First-principles data

[hybrid DFT (HSE06)] β-Ga2O3, Pb on the Ga site (PbGa), charge 0, spin 1/2, on the Ga site with 6 O at a mean 2.00 Å, about Cs symmetry, nucleus: O with 2 Ga at 1.81 Å and 1 Pb at 2.19 Å, 2.19 Å from the atom with the most spin (remark: this charge is never the stable one): ¹⁷O HFC principal value Aii (lowest in magnitude) = -103 MHz, ¹⁷O principal hyperfine coupling constant (middle by magnitude) = -103 MHz, ¹⁷O principal hyperfine coupling constant (largest in magnitude) = -151 MHz, A_iso^core(¹⁷O) = 11.6 MHz
[r2SCAN molecular dynamics] TiN(100) with 2 O substituted for each N at 11.2 per nm², from the bare surface, recoil ejection of Ti from the surface, Ti sitting 0.44 Å below the top atom, 5-fold coordinated to substrate O, kicked straight out along the normal, lateral cell area 0.71 nm², 0 K (remark: not checked against measurements; the free atom's calculated spin isn't the real one's): residual outward Ek of escaped Ti (est., E_recoil = 11.6 eV) = 0.14 eV, residual outward Ek of escaped Ti (est., E_recoil = 12.24 eV) = 0.76 eV, residual outward Ek of escaped Ti (est., E_recoil = 18.52 eV) = 6.58 eV
[HSE06 on r2SCAN geometries] a-In–Ga–Zn–O with cation ratio In:Ga:Zn = 1:3:6, O atom (bonded to 1 In and 3 Zn at 1.98 to 2.14 Å), pristine structure from quench run 5 (remark: such values missed their lab check; a learned potential made the glass): C_Q (e²qQ/h) of ¹⁷O = -3.73 MHz
[rev-vdW-DF2] reaction Ti(N(CH3)2)3(Cp)* → Ti(cyclo[CCHCHCHCH])(N(CH3)2)3* + H* on Si-terminated C54-TiSi2(111) precovered with 13.2 H per nm², surface cell area 1.82 nm² (remark: this method missed its lab check on clean surfaces' barriers; the surface itself rearranges; the layer rearranges into a lower form than its reference; the layer has a lower arrangement that the search missed; counts from the reactant's rearranged layer; the top may be too high, as its layer is in a higher form than the reactant's; the search may have missed a lower arrangement of the layer; may include a further rebuilding of the surface): activation energy from the adsorbed reactant = 1.08 eV
[hybrid DFT (HSE06)] ferroelectric orthorhombic HfO2, La on the Hf site complexed with a missing O atom (LaHf–VO), charge 0, spin 1/2, on the O site with 3 Hf at a mean 2.10 Å, about C1 symmetry, nucleus: O with 4 Hf at 2.09 to 2.32 Å, 2.2 Å from the atom with the most spin (remark: the electron may be partly the host's own): atomic p spin population ρp (PAW sphere) = 0.022 electrons
[rev-vdW-DF2] bare Au(111), ordered monolayer of the phosphonic acid C11H25O4P (R-PO(OH)2 → RPO3H* + ½ H2, R = 11-hydroxyundecyl), 3.92 molecules per nm², 2 per cell (remark: this kind of calculation missed its lab check; such changes were mostly too negative; without the herringbone reconstruction): coating-induced work function change = 0.14 eV
[hybrid DFT (HSE06)] Dy2O3 [Ia-3], Pt on Dy's site, on the 24d site with 6 O neighbours at a mean 2.28 Å (remark: a further charge may be stable): q_min (lowest stable charge state) = -3 e
[LDA on r2SCAN+rVV10 geometries] ferroelectric o-phase (Pca21) Hf0.5Zr0.5O2 (001) layer between two grounded O-terminated IrO2 (100) contacts, 8 cation planes thick, ordered alloy, rutile IrO2 strained to fit the film, abrupt single-domain model, polarization counted from cubic fluorite, with 1 O added for each outermost cation at its top interface, polarized away from the top interface (remark: not checked against measurements; the film became distorted at an interface; the reference film became distorted at an interface; includes any change in the interface's reconstruction): energy of the oxidized interface relative to the stoichiometric one (uncorrected, referenced to O2 at 0 K) = 0.19 eV per O added
[HSE06 (partly with r2SCAN force constants) + T-matrix and Boltzmann transport] zincblende InAs [F-43m], Mn on the In site (MnIn), defect charge -1, spin moment 5 μB, phonon-electron scattering not included (remark: the same calculation in r2SCAN missed its lab check on dopants that give free carriers; the defect's scattering is probably a little low; leaves out scattering by the defect's spin or reorientation; the change in the bonds probably reaches beyond the atoms calculated): defect concentration nd that lowers κL by 10% at 300 K = 2.9e+19 cm⁻³, defect concentration nd that lowers κL by 50% at 300 K = 4.6e+20 cm⁻³
[HSE06 on r2SCAN geometries] GaSb [F-43m], Te on Sb's site at the Ga core of the 90° Shockley partial, Burgers vector 1/6⟨112⟩, line along ⟨110⟩, glide plane (111), core structure: glide set, with the double-period reconstruction, one defect per 17.3 Å of line (remark: the same calculation in r2SCAN missed its lab check in Si; includes the potential of a charged line, which depends on the cell; an electronic state is unsure): defect–dislocation binding energy for q = +1, positive for attraction = 0.47 eV
[RPBE//rev-vdW-DF2] elementary step SiIN(CH3)2* → N(CH3)2* + SiI* over Mo/Si-terminated MoSi2(110) (tetragonal phase) (remark: not checked against measurements; an adsorbate has partly split): ΔrE for separately adsorbed species = 0.14 eV
[PBEsol on HSE06 geometries] 4H-SiC [P63mc], vanadium on the Si site complexed with a missing C atom, 4H polytype, charge +2, spin 1/2, on the hexagonal site of C and the quasi-cubic site of Si, about Cs symmetry, nucleus: V with 3 C at 1.93 to 2.06 Å, part of the defect and with the most spin (remark: not checked against measurements): ⁵¹V quadrupolar coupling constant = 3.39 MHz
[LAK on r2SCAN geometries] amorphous In-Ga-Zn oxide (In:Ga:Zn = 3:2:1), In atom (bonded to 6 O; 2.94 Å from the defect) at interstitial H (charge -1; as H on metal; nearest metals Ga at 1.7 Å, Zn at 1.7 Å, Ga at 2.4 Å, In at 2.9 Å and In at 2.9 Å) (remark: such values missed their lab check, which had only other elements; a learned potential made the glass; usually not the lowest form at this charge): ¹¹⁵In NQCC (C_Q) = 187 MHz
[DFT (r2SCAN)] amorphous In-Ga-Zn oxide (In:Ga:Zn = 1:1:2), O atom (bonded to 4 Zn at 1.92 to 2.02 Å), defect-free, quenched sample 7 (remark: such values missed their lab check; a learned potential made the glass): C_Q (e²qQ/h) of ¹⁷O = -2.11 MHz, ηQ = 0.74
[harmonic transition-state theory on rev-vdW-DF2] the reaction Ni(CH2CHCH2)(Cp)* → Ni(CH2CHCH)(Cp)* + H* on Ni/Si-terminated NiSi(111) precovered with 4.3 I per nm², 1.16 nm² cell (remark: this method missed its lab check on clean surfaces' barriers; the layer rearranges into a higher form than its reference, and a lower one may exist; may be too fast, as any rise to the separated fragments isn't counted): decadic logarithm of the forward rate coefficient in s⁻¹ at 200 °C = 4.1, decadic logarithm of the forward rate coefficient in s⁻¹ at 300 °C = 5.8, decadic logarithm of the forward rate coefficient in s⁻¹ at 400 °C = 7.0
[PBE0-D3(BJ) on r2SCAN+rVV10 geometries] glassy LaAlO3, reaction Al-O + CH3OH → Al-OCH3 + H-O of one molecule with one Al-O bond, one reaction site chosen for a low transition state: 1.72 Å bond, attacked Al 4-fold coordinated by O, leaving O linked to 1 Al and 2 La, making angles of 103° and 143° with the bond (remark: not checked against measurements; a learned potential made the glass; other bonds change too; the search is unsure in glasses with a metal): ΔE(free molecule + empty glass → pre-reaction complex) = 0.05 eV
[rev-vdW-DF2] bare Ag(111) surface, ordered monolayer of the alcohol C4H10O (R-OH → RO* + ½ H2, R = butyl), molecular coverage 5.56 nm⁻², 2 per periodic cell (remark: this kind of calculation missed its lab check): d_SAM (top uncoated-surface atom to top adsorbate atom, excl. H) = 5.9 Å
[r2SCAN+rVV10] polar orthorhombic (Pca21) HfO2 with Nd on 6.25% of the cation sites and compensating vacancies on 1.56% of the O sites, (111) film at 0% biaxial strain, one quasi-random Hf30Nd2O63 cell, uniform polarization reversal with oxygen crossing the cation planes, through Pbcm (remark: this method missed its lab check; real films switch at far lower fields): intrinsic coercive field from the maximum slope of the switching path, forward = 18.7 MV/cm, backward-switching intrinsic Ec, from the steepest gradient of the energy–polarization path = 17.7 MV/cm
[hybrid DFT (HSE06)] w-AlN, Li on the Al site complexed with a missing N atom (LiAl–VN), charge +2, spin 1/2, about Cs symmetry, nucleus: N with 4 Al at 1.87 to 1.90 Å, 2.91 Å from the atom with the most spin: atomic p spin population ρp (PAW sphere) = 0.032 electrons
[DFT (r2SCAN)] AlSb (space group F-43m) doped with 5.4×10²⁰ cm⁻³ Mg occupying 3.12% of the Al sublattice, neutral dopants in a periodic supercell, lattice constants fixed at the undoped r2SCAN+rVV10 values, without SOC (remark: not checked against measurements): ΔE_VBM (doped minus undoped, host cores aligned) = 0.065 eV, unfolded spectral weight of the valence band maximum = 96 %, Mg share of the VB edge = 0.4 %, ΔEC on doping (host-core aligned) = 0.044 eV, fraction of spectral weight preserved at the conduction band edge = 98 %, Mg contribution to the conduction band minimum = 0.3 %
[DFT (r2SCAN)] amorphous Ga-Zn oxide (Ga:Zn = 5:1), O atom (bonded to 3 Ga; 2.41 Å from the defect) at interstitial H (charge -1; as H on metal; nearest metals Zn at 1.6 Å, Ga at 1.7 Å, Ga at 3.0 Å, Ga at 3.1 Å and Ga at 3.6 Å) (remark: such values missed their lab check; a learned potential made the glass; usually not the lowest form at this charge): C_Q (e²qQ/h) of ¹⁷O = 5.51 MHz, ηQ = 0.25
[HSE06-D3(BJ) on r2SCAN+rVV10 geometries] bilayer of GaSe-type Ga2SSe (S-Ga-Ga-Se from the bottom) on HfS2 in AbC CaaC stacking, stacking sequence read from the bottom up, capital letters denote anions, lattice-matched by strain (remark: not checked against measurements): electrostatic potential of the top vacuum region relative to the bottom one = 272.8 mV
[DFT (r2SCAN)] a-GaZnO (Ga:Zn = 2:1), Zn atom (bonded to 4 O; 3.92 Å from the defect) at interstitial H (charge -1; as a hydroxyl; nearest metals Zn at 2.3 Å, Ga at 2.5 Å, Ga at 3.1 Å, Zn at 3.4 Å and Ga at 3.4 Å) (remark: such values missed their lab check; a learned potential made the glass; metals trap two of the electrons): C_Q(⁶⁷Zn) = 11.6 MHz, ηQ = 0.69
[DFT-PBEsol] NH2/NH-terminated β-Si3N4(0001) (6.0 NH2 nm⁻², 6.0 NH nm⁻²), band of the rock of NH2 bonded to Si (mixed with the Si-N stretch of NH2 bonded to Si; the higher in wavenumber of 2 such; 4 modes per cell) at the reacting site after the step N-H* + MoF6 → N-MoF5* + HF, cell area 1.5 nm² (remark: not checked against measurements; other bonds also changed, which the equation doesn't show; the product may have lower forms; rough, from few k-points): infrared intensity per cell, sum of the two in-plane polarizations = 310 km/mol